Computed values

Q: What does RPBE on r2SCAN+rVV10 geometries give for an MFM capacitor at V = 0 (film: Pca21 Hf₀.₅Zr₀.₅O₂ (001), both electrodes: TiN (111) with Ti termination) (8 cation planes thick, ordered alloy, rock-salt TiN strained to fit the film, abrupt single-domain model, polarization counted from cubic fluorite, with 1 O added for each outermost cation at its top interface, polarized away from the top interface) (remark: not checked against measurements; the film became distorted at an interface; the reference film became distorted at an interface)?
A: The change in electron barrier height at the top interface relative to the stoichiometric interface is 0.57 eV.

Q: What does TASK on r2SCAN+rVV10 geometries give for an orthorhombic (Pca2_1) Hf₀.₅Zr₀.₅O₂(001) ferroelectric capacitor with W(110) electrodes at zero bias (8 cation planes thick, ordered alloy, bcc W strained to fit the film, abrupt single-domain model, polarization counted from cubic fluorite, with W in place of all the outermost cations and 1 O added for each outermost cation at its top interface, polarized away from the top interface) (remark: not checked against measurements; the film became distorted at an interface)?
A: The change in electron barrier height at the top interface relative to the stoichiometric interface is 0.80 eV.

Task: estimate the RPBE on r2SCAN+rVV10 geometries result for an orthorhombic (Pca2_1) Hf₀.₅Zr₀.₅O₂(001) ferroelectric capacitor with Mo(110) electrodes at zero bias (8 cation planes thick, ordered alloy, bcc Mo strained to fit the film, abrupt single-domain model, polarization counted from cubic fluorite, with W in place of all the outermost cations and 1 O added for each outermost cation at its top interface, polarized toward the top interface) (remark: not checked against measurements).
Answer: change in electron barrier height at the top interface relative to the stoichiometric interface -0.03 eV

Task: estimate the r2SCAN+rVV10 result for an orthorhombic (Pca2_1) Hf₀.₅Zr₀.₅O₂(111) ferroelectric capacitor with Ru(0001) electrodes at zero bias (6 cation planes thick, ordered alloy, hcp Ru strained to fit the film, abrupt single-domain model, polarization counted from cubic fluorite, with W in place of all the outermost cations and 1 O added for each outermost cation at its top interface, polarized away from the top interface) (remark: not checked against measurements; the film became distorted at an interface).
Answer: change in electron barrier height at the top interface relative to the stoichiometric interface -0.05 eV

Q: What does LDA on r2SCAN+rVV10 geometries give for a hexagonal wurtzite Al₀.₆₇Sc₀.₃₃N(0001) slab between the Ti-terminated (111) surfaces of two TiN electrodes shorted together (8 cation planes thick, ordered alloy with zigzag chains of the rarer cation, rock-salt TiN strained to fit the film, single domain, with 1/3 N added for each outermost cation at its top interface, polarized toward the top interface) (remark: not checked against measurements; the electrode is strained by up to 5.6%)?
A: The change in electron barrier height at the top interface relative to the stoichiometric interface is -0.16 eV.

Task: estimate the r2SCAN+rVV10 result for a w-Al₀.₆₇Sc₀.₃₃N(0001) capacitor (Pt(111) electrodes, shorted, V = 0) (8 cation planes thick, ordered alloy with zigzag chains of the rarer cation, fcc Pt strained to fit the film, abrupt single-domain model, with 1/3 H added for each outermost cation at its top interface, polarized toward the top interface) (remark: not checked against measurements).
Answer: change in electron barrier height at the top interface relative to the stoichiometric interface -0.07 eV

Q: What does TASK on r2SCAN+rVV10 geometries give for tetragonal-phase (P4mm) BaTiO₃(001) with SrO-terminated SrRuO₃(001) top and bottom contacts shorted together (17 cation planes thick, ending in TiO2, cubic perovskite SrRuO3 strained to fit the film, abrupt single-domain model, with Hf in place of all the outermost cations at its top interface, polarized toward the top interface) (remark: not checked against measurements)?
A: The change in electron barrier height at the top interface relative to the stoichiometric interface is 0.03 eV.

Task: estimate the r2SCAN+rVV10 result for a shorted capacitor of wurtzite Al0.67Sc0.33N (0001) between Al(111) electrodes (8 cation planes thick, ordered alloy with zigzag chains of the rarer cation, fcc Al strained to fit the film, abrupt single-domain model, with 1/3 N removed for each outermost cation at its top interface, polarized toward the top interface) (remark: not checked against measurements; an electrode reconstructed; an electrode reconstructed in the reference capacitor).
Answer: change in electron barrier height at the top interface relative to the stoichiometric interface -0.60 eV

Q: What does TASK on r2SCAN+rVV10 geometries give for the short-circuited Pt/PbTiO₃/Pt heterostructure (tetragonal P4mm film, all layers (001)-oriented) (17 cation planes thick, ending in TiO2, fcc Pt strained to fit the film, abrupt single-domain model, with Nb in place of all the outermost cations at its top interface, polarized toward the top interface) (remark: not checked against measurements)?
A: The change in electron barrier height at the top interface relative to the stoichiometric interface is 0.48 eV.